Simulation summary

MnSb$_3$(PO$_4$)$_6$ in P1; r2SCAN+U; elastic constant C$_{44}$ 55.5 GPa; elastic constant C$_{55}$ 34.9 GPa; elastic constant C$_{66}$ 42.9 GPa; elastic constant C$_{14}$ 13.4 GPa; elastic constant C$_{15}$ 3.7 GPa; elastic constant C$_{16}$ 9.6 GPa
LaSnOSe2 in P4/nmm; r2SCAN+rVV10; K$_0$ 49 GPa
Zr7Ir3 in P63mc; DFT-r2SCAN; average volume of zirconium atoms by Bader partitioning 17.5 Å^3; average volume of iridium atoms by Bader partitioning 29.8 Å^3
ClO$_2$ in Pbca; r2SCAN+rVV10 shifted to the HSE06 gap; calculated excess of the optical onset over the energy gap 0.04 eV; threshold energy for direct absorption of 10 per micrometer 1.64 eV; direct-transition absorption coefficient α(589 nm) 68 per μm; limiting efficiency of a 0.5-micrometre-thick solar cell based on the direct absorption spectrum 28.6 %
V$_2$GaN in R$\bar{3}$m; DFT-r2SCAN; ratio of absorption cross-section to particle volume for a small sphere suspended in water at wavelengths of 400 to 700 nm 15 μm²/μm³; ratio of absorption cross-section to particle volume for a small sphere suspended in water at wavelengths of 700 to 1350 nm 4.1 μm²/μm³
Sc$_2$Zn$_5$In in Cmcm; DFT-r2SCAN; Sc 3d partial density of states at the Fermi level per eV per Sc atom 1.13; Zn 3d partial density of states at the Fermi level per eV per Zn atom 0.009; In 5s partial density of states at the Fermi level per eV per In atom 0.009; In 5p partial density of states at the Fermi level per eV per In atom 0.51
Ba$_2$PdAu in Fm$\bar{3}$m; DFT-r2SCAN; average volume per atom 30.2 Å³ per atom
Ba$_3$Lu$_2$OsO$_9$ in P$\bar{3}$m1; DFT-r2SCAN; DOS at E$_F$ with SOC 0.26 per eV per atom
La$_3$B$_2$N$_4$ in Immm; DFT-r2SCAN; imaginary part of the dielectric constant due to interband transitions at 0.5 eV 12; imaginary part of the dielectric constant due to interband transitions at 0.75 eV 5.0; imaginary part of the dielectric constant due to interband transitions at 1 eV 5.3; imaginary part of the dielectric constant due to interband transitions at 1.25 eV 3.0; imaginary part of the dielectric constant due to interband transitions at 1.5 eV 2.4; imaginary part of the dielectric constant due to interband transitions at 2 eV 3.1
SrCaAu$_4$Sn$_2$ in R$\bar{3}$m; DFT-r2SCAN; ρλ along the worst axis 22.3 ×10⁻¹⁶ Ω m²
CuP$_3$O$_9$ in P2$_1$2$_1$2$_1$; r2SCAN shifted to the HSE06 gap; refractive index extrapolated to infinite wavelength 1.89; ion-clamped dielectric constant 3.56; index of refraction at 589 nm 2.11; double refraction at long wavelengths 0.008; refractive-index anisotropy at 589 nm 0.028; threshold energy for direct absorption of 1 per micrometer 2.32 eV
Ba$_2$Cu$_2$VF$_{12}$ in P$\bar{1}$; r2SCAN+U; E$_{form}$ -3.09 eV/atom
CaPtAuSb2 in P21/m; DFT-r2SCAN; ⟨q$_{Bader}$⟩(Ca) 1.49 e; ⟨q$_{Bader}$⟩(Pt) -1.22 e; ⟨q$_{Bader}$⟩(Au) -0.68 e; ⟨q$_{Bader}$⟩(Sb) 0.21 e
Rb$_2$K$_2$ZnSb$_2$ in R$\bar{3}$m; r2SCAN+rVV10; calculated bandgap energy 1.17 eV
Np$_2$N$_3$ in Ia$\bar{3}$; DFT-r2SCAN; Np 6d partial density of states at the Fermi level per eV per Np atom 0.063; Np 5f partial density of states at the Fermi level per eV per Np atom 0.62; N 2p partial density of states at the Fermi level per eV per N atom 0.042
Li5GaO4 in Pmmn; DFT-r2SCAN; Ga–O nearest-neighbor distance 1.84 angstrom; Li–O nearest-neighbor distance 1.91 angstrom